First-principles data

Q: What does PBEsol give for the (101) surface of Ir2PdGa3 in P4/mmm (11.2 Å film)?
A: The density of states within about 0.2 eV of the Fermi level is 0.396 states/eV per atom.

Task: estimate the r2SCAN result for monoclinic HfZr2Cr2N5 in C2/m, no. 12.
Answer: net magnetic moment 0.6 μB per atom

Task: estimate the vdW-DF-cx result for the laurionite-type BaHOCl(010) surface (7.1-Å-thick slab) (remark: doubtful: it includes the strain energy of another functional's geometry).
Answer: surface energy 0.5 J/m²

Q: What does r²SCAN+rVV10+SOC give for rubidium at the cesium position in triclinic Cs2CaCd2Te4 in P-1, no. 2 (1 out of 8) (remark: doubtful: it includes the strain energy of another functional's geometry)?
A: The substitution energy is 0.2 eV.

Task: estimate the r²SCAN+SOC result for a neutral Te vacancy in Ti4BTe2 in I4/m (28-atom cell, from the pure elements) (remark: doubtful: it includes the strain energy of another functional's geometry).
Answer: formation energy 3.4 eV

Q: What does v2-sregTM give for monoclinic ZrTi3Pt4Si4 in Pm, no. 6?
A: The density of states within about 0.4 eV of the Fermi level is 0.400 states/eV per atom.

Task: estimate the r2SCAN result for neutral interstitial nitrogen in tetragonal SrRh2Ga2 in I4/mmm, no. 139 (supercell size: 25 atoms).
Answer: density of states within about 0.4 eV of the Fermi level 0.224 states/eV per atom

Q: What does PBEsol give for a slab cut parallel to the (100) plane of Ag3Sn (approximately 9 Å in thickness, {11-20}-oriented with respect to the parent hexagonal axes) (remark: doubtful)?
A: The density of states within about 0.2 eV of the Fermi level is 0.458 states/eV per atom.

Task: estimate the r2SCAN result for tetragonal Zr2CrIr2CuAl2 in P-4m2, no. 115.
Answer: density of states within about 0.4 eV of the Fermi level 0.313 states/eV per atom, spin polarisation near the Fermi level 51.25 % and largest spin moment on one atom 3.315 μB

Q: What does r²SCAN+SOC give for Ta substituting for Zr (site 2 of 3) in Zr5Ti2N7 in I4/mmm (10% Ta)?
A: The density of states within about 0.4 eV of the Fermi level is 0.397 states/eV per atom.

Q: What does PBEsol give for the orthorhombic Fe2Ni(001) surface in Cmcm, no. 63 (8.5-Å-thick slab)?
A: The mean distance to the nearest neighbour is 2.426 Å, the distance between the film's outermost nuclei is 6.838 Å and the shortest distance between two atoms is 2.410 Å.

Q: What does r²SCAN+D3(BJ) give for the orthorhombic Cs2PdAuO4(010) surface in Amm2, no. 38 (7.8-Å-thick slab)?
A: The work function is 3.8 eV.

Task: estimate the HSE06 result for hexagonal Zr6RuTeSe in P-6, no. 174.
Answer: formation energy -0.8 eV per atom

Q: What does optB86b-vdW give for tetragonal Ta12Os3Ru in I4/mmm, no. 139?
A: The formation energy is -0.3 eV per atom.

Q: What does DD-PBE0 give for molybdenum at the tungsten position (site 1 of 4) in triclinic ordered WS0.25Te1.75 in P1, no. 1 (1 out of 8)?
A: The theoretical widest gap near the Fermi level is 0.868 eV and the theoretical gap between filled and empty levels is 0.868 eV.

Q: What does WC give for rhombohedral perovskite LaCuO3?
A: The density of states within about 0.4 eV of the Fermi level is 0.267 states/eV per atom.

Q: What does HSE06 give for Bi substituting for W in triclinic CuWO4 in P-1 (1 in 4) (remark: not the ground state)?
A: The theoretical gap between filled and empty levels is 1.337 eV, the net spin moment of the cell is 5 μB and the largest spin moment on one atom is 1.081 μB.

Task: estimate the LDA result for a neutral Xe interstitial in Cd2Zn2S3Se in P3m1 (32-atom cell, from the pure elements) (remark: doubtful: it includes the strain energy of another functional's geometry).
Answer: formation energy 4.0 eV

Task: estimate the r²SCAN+rVV10 result for Al substituting for Zn in BeZn3S4 in P-43m (1 in 12).
Answer: substitution energy 1.6 eV

Q: What does r²SCAN+D3(BJ) give for a free-standing 2D crystal of monoclinic In3GaTeSe3 in Pm, no. 6 (N = 2 layers)?
A: The mean electron effective mass is 0.16 electron masses.

Q: What does BEEF-vdW give for the (11-20) surface of CdHg3Se2Te2 in R3m (11.2 Å film)?
A: The ionization potential is 5.4 eV.

Task: estimate the PBEsol result for the (10-10) surface of CaC6 in R-3m (6.2 Å film).
Answer: surface energy 2.7 J/m²

Task: estimate the PBEsol+DMFT result for the (110) surface of NbPd in P4/mmm (7.9 Å film).
Answer: largest lasting moment of a d shell in the paramagnet 0.411 μB, largest instantaneous moment of a d shell 1.851 μB and mass enhancement of the quasiparticles 1.228

Task: estimate the MACE-MPA-0 (machine-learned potential) result for trigonal Sr6Pt2Pd in P-31m, no. 162 (remark: without LO-TO splitting).
Answer: highest zone-center phonon frequency 131 cm⁻¹

Q: What does vdW-DF-cx give for CdI2-type ZrTe2 (remark: doubtful)?
A: The density of states within about 0.4 eV of the Fermi level is 0.311 states/eV per atom.

Task: estimate the rMS-RPBEl result for Ti8PdSi2Sb4 in C2.
Answer: density of states within about 0.4 eV of the Fermi level 0.842 states/eV per atom

Task: estimate the PBEsol result for a neutral missing strontium atom in rhombohedral SrPd2Bi in R-3m, no. 166 (supercell size: 32 atoms).
Answer: density of states within about 0.4 eV of the Fermi level 0.493 states/eV per atom

Q: What does r2SCAN give for the monoclinic Na2Cu2CrTe4(010) surface in C2/m, no. 12 (5.9-Å-thick slab)?
A: The mean distance to the nearest neighbour is 2.667 Å, the distance between the film's outermost nuclei is 4.790 Å and the shortest distance between two atoms is 2.522 Å.

Q: What does LDA give for the orthorhombic Mg3Ga2Al(010) surface in Ibam, no. 72 (7.1-Å-thick slab)?
A: The work function is 3.5 eV.

Q: What does HSE06 give for the tetragonal AgInGeO4(100) surface in I-4, no. 82 (10.8-Å-thick slab)?
A: The ionization potential is 8.2 eV.

Task: estimate the HSE06+BSE result for Cs2AlH3F2 in Amm2.
Answer: binding energy of the lowest direct exciton 1.180 eV, energy of the lowest bright exciton 2.905 eV and refractive index at 589 nm with excitons 1.759

Task: estimate the r2SCAN result for Hg substituting for Zn in La4Pt3Zn in Pmm2 (1 in 4).
Answer: substitution energy -0.3 eV